Compound & Symmetry & System & Functional & Remark & Result \\
\hline
Zr2Ti3VO2 & Imm2 & - & HSE06 & - & computed bandgap 0.0 eV \\
B11 TiAu & P4/nmm, no. 129 & +2.4% uniaxial strain along [001] & HSE06 & - & computed bandgap 0.0 eV \\
SrYIr$_{4}$ & F$\bar{4}$3m, no. 216 & - & PBEsol+SOC & - & density of states within about 0.2 eV of the Fermi energy 0.923 states/eV per atom \\
SrMnCuP2 & I-4m2 & - & PBEsol & not the ground state & speed of sound (shear waves, polycrystal) 2.736 km/s; Debye temperature from elastic constants 349.9 K \\
YAuF6 & R-3 & - & WC & doubtful: it relaxed to a cell whose proportions differ from the given one's by over 8%; without LO-TO splitting & top zone-centre optical mode 534 1/cm \\
VTa$_{2}$N$_{3}$ & R32, no. 155 & - & LAK & - & heat of formation -1.2 eV atom⁻¹ \\
LiYRhBi & F$\bar{4}$3m, no. 216 & - & r²SCAN & doubtful: the gap is so narrow that the bands may be inverted & directional harmonic mean hole mass ⟨1/m$_{h}$*⟩⁻¹ 0.202 mₑ \\
half-Heusler TiPtGe & F$\bar{4}$3m, no. 216 & at 12 GPa & r²SCAN & - & computed minimum direct energy gap 2.132 eV \\
ordered AuAlSe$_{0.5}$S$_{1.5}$ & Cm, no. 8 & on the lattice of Au2Ga2SeS3 & HSE06 & without LO-TO splitting & top zone-centre optical mode 424 1/cm \\
Ti3NbCN3 & Pmm2 & - & HSE06 & doubtful: it includes the strain energy of another functional's geometry & heat of formation -1.5 eV atom⁻¹ \\
RbCuO & I4/mmm, no. 139 & - & PBEsol & without LO-TO splitting & top zone-centre optical mode 604 1/cm \\
GeS2 & P21/c & - & LDA & - & computed minimum direct energy gap 2.245 eV \\
V$_{2}$Pd$_{5}$Rh & I4/mmm, no. 139 & - & PBEsol & - & net magnetic moment μ 0.2 μB per atom \\
CaZnAsH & R$\bar{3}$m, no. 166 & - & PBEsol & - & heat of formation -0.7 eV atom⁻¹ \\
Cu$_{2}$TeI$_{6}$ & R$\bar{3}$, no. 148 & - & PET-OMat-S+D3(BJ) (machine-learned potential) & - & heat of formation -0.4 eV atom⁻¹ \\
ordered Al$_{0.5}$Ga$_{0.5}$N & Pmn2$_{1}$, no. 31 & - & PBEsol & - & atomic volume 11 A^3/atom \\